| Formula | Space group | Case | Theory | Remark | Result |
|---|---|---|---|---|---|
| interstitial Zn atom in amorphous hydrogenated silicon carbonitride, a-SiCN:H, containing 39 at.% H | - | defect charge 0, ensemble average over cells | DD-PBE0 on r2SCAN geometries | not checked against measurements; the glass is a bond-switching model | barrier to migrate 10 Å from its lowest site 2.29 eV |
| stepped Ru(10-15) with one Ru atom at a depth of 3.9 Å replaced by P | - | - | RPBE on rescaled rev-vdW-DF2 geometries | the same calculation in rev-vdW-DF2 missed its lab check on pure metals | substitution energy (P taken from gaseous PH3 minus 3/2 H2, Ru returned to solid Ru) 0.67 eV |
| O2 adsorbed on the Rh(111) surface with 1.9 preadsorbed acetylacetonate ligands per nm² | - | 1.57 nm² cell, acac: acetylacetonate | RPBE//rev-vdW-DF2 | the same calculation in rev-vdW-DF2 missed its lab check on clean surfaces | adsorption energy (negative if bound) -0.92 eV |
| noncentrosymmetric orthorhombic Pca2₁ polymorph of Hf0.5Zr0.5O2 | - | (111)-oriented film at 0% epitaxial strain, biaxial, one Hf16Zr16O64 special quasirandom structure, uniform switching through the t-phase | r²SCAN | the same calculation in r2SCAN+rVV10 missed its lab check; real films switch at far lower fields | intrinsic coercive field from the path's steepest slope (forward) 14.7 MV/cm; intrinsic coercive field from the path's steepest slope (backward) 14.8 MV/cm |
| amorphous In-Zn-O with In:Zn = 1:3 | - | Zn atom (neighbours O at 1.95, 1.98 and 2.01 Å; nearest metal Zn at 2.88 Å; 1.91 Å from the defect) with the most spin in its sphere at an O vacancy (charge +1; the missing O was bonded to 4 Zn; nearest metals Zn at 1.9 Å, Zn at 2.1 Å, Zn at 2.3 Å, Zn at 2.4 Å and Zn at 3.4 Å) | r²SCAN | a learned potential made the glass; the structure isn't a minimum in HSE06; it may ionize in a larger cell; this form is never the stable one in HSE06 | net s spin on the atom (in its PAW sphere) 0.058 electrons; net p spin on the atom (in its PAW sphere) 0.048 electrons; net d spin on the atom (in its PAW sphere) -0.003 electrons |
| amorphous Ga2O3 | - | O atom (bonded to 3 Ga; 2.72 Å from the defect) at interstitial H (charge +1; as a hydroxyl; nearest metals Ga at 2.5 Å, Ga at 2.6 Å, Ga at 2.6 Å, Ga at 3.2 Å and Ga at 3.3 Å) | r²SCAN | such values missed their lab check; a learned potential made the glass | quadrupole coupling C_Q of ¹⁷O 4.75 MHz; field-gradient asymmetry η 0.32 |
| substitutional N at the O site in amorphous InGaZnO4 quenched at 270 K/ps | - | O site originally coordinated by two Zn (2.00, 2.00 Å), one In (2.09 Å) and one Ga (2.26 Å) | HISS | a learned potential made the glass; not checked against measurements, and a related check on crystals missed; a single hole may be bound too weakly; one site in one model; includes a lasting rearrangement of the glass | transition level below conduction band (+1/0) 0.96 eV; transition level above valence band (+1/0) 2.19 eV |
| low quartz (SiO2) | - | B_i defect, charge +2, spin 1/2, about C1 symmetry, nucleus: O with 1 B at 1.52 Å and 2 Si at 1.70 to 1.75 Å, 1.52 Å from the atom with the most spin | PBEsol on HSE06 geometries | this charge is never the stable one | isotropic ¹⁷O hyperfine coupling a -45.9 MHz; axial ¹⁷O hyperfine coupling b (A∥ = a + 2b) -7.74 MHz; quadrupole coupling eQVzz/h of ¹⁷O 6.18 MHz; net spin on the atom (in its Voronoi cell) 0.054 electrons |
| otherwise H-saturated Si(001)(2×1) containing rebonded SB steps | - | reaction Si2Cl6(g) → Si2Cl5* + Cl* (dissociative adsorption) at two neighbouring rebonded atoms at a step's foot (bare Si and bare Si), A = 4.73 nm² per surface cell | r2SCAN+rVV10 | - | length of the new Si-Si bond in the product 2.35 Å; length of the new Cl-Si bond in the product 2.08 Å |
| amorphous SiO_x network with stoichiometry x = 1.75 (represented by Si40O70) | - | reaction Si-O + H2O → Si-OH + H-O of one molecule with one Si-O bond, at one 1.64 Å bond picked for a low transition state and for a low product, with the attacked Si bonded to 3 O and 1 Si, and the leaving O to 2 Si at an angle of 139° to the bond | rev-vdW-DF2 on r2SCAN+rVV10 geometries | not checked against measurements; the glass is a bond-switching model | energy of the molecule beside the bond before it reacts (relative to the free gas and the empty glass) -0.33 eV |
| erbium-doped Hf0.5Zr0.5O2 in the polar Pca2_1 phase, Er on 6.25% of cation sites with compensating V_O on 1.56% of O sites | - | single-domain (111) epitaxial film at -2% in-plane biaxial strain, single Hf15Zr15Er2O63 SQS, 1 ∥ long axis, 3 ∥ polarization defined relative to the fluorite phase | LDA | not checked against measurements | elastic constant C11 428 GPa; elastic constant C22 405 GPa; elastic constant C33 386 GPa; elastic constant C23 144 GPa; elastic constant C13 158 GPa; elastic constant C12 195 GPa |
| Si2N2O | Cmc21 | Fe on Si's site, charge +1, spin 3/2, about C1 symmetry, nucleus: N with 2 Si at 1.74 to 1.76 Å and 1 Fe at 1.80 Å, 1.8 Å from the atom with the most spin | r2SCAN on HSE06 geometries | the ground state is unsure; in a test radical the isotropic part was over 25% off the all-electron value | isotropic ¹⁴N hyperfine coupling a 1.41 MHz; axial ¹⁴N hyperfine coupling b (A∥ = a + 2b) 2.99 MHz |
| Pt(MeCp)Me3 adsorbed on bare TiN(111), ending in Ti | - | adsorbed without dissociation, 1.08/nm² | rev-vdW-DF2 | partly dissociated, with a bond stretched by over 18%; may include a change of the slab's magnetic state; at best metastable, as a reacted form is lower in r2SCAN+rVV10 | shortest bond from adsorbate C to surface Ti 2.07 Å |
| the third intermediate in the aqueous cleavage of the Si-O bond of SiF3-OSiH3 (a cluster model of SiO2) by H2F3⁻ | - | 3 further explicit waters, etchant at 1 mol/L, associative path; at this point: adduct | ωB97M-V/SMD//B3LYP-D4 | - | Si-O Wiberg bond order (bond to the leaving group) 0.41; intrinsic atomic orbital charge on the central Si 2.00 e; intrinsic atomic orbital charge on the leaving O -0.86 e |
| a free-standing (10-10) film of 6 cation layers cut from wurtzite (P63mc) AlN | - | 2×1 cell, with 3 H2O taken up on each face per 31 Å² cell | LDA on r2SCAN+rVV10 geometries | not checked against measurements; some molecules are loosely bound and turn easily; sensitive to the arrangement of H | magnitude of the difference between its faces' vacuum levels 0.00 eV |
| amorphous mixed oxide of indium, gallium and zinc in the atomic proportions 1:2:1 | - | H atom (neighbours In at 1.79 Å (which has 5 O), Zn at 2.02 Å (4 O); nearest O at 2.32 and 2.55 Å) at an O vacancy holding two H (charge 0; as two H on metals; the missing O was bonded to 1 In, 2 Ga and 1 Zn; nearest metals Zn at 1.9 Å, Ga at 2.0 Å, In at 2.2 Å, Ga at 3.0 Å and Ga at 3.2 Å) | LAK on r2SCAN geometries | such values missed their lab check, which had only other elements; a learned potential made the glass; includes a lasting rearrangement of the glass | quadrupole coupling C_Q of ²H 0.046 MHz; field-gradient asymmetry η 0.27 |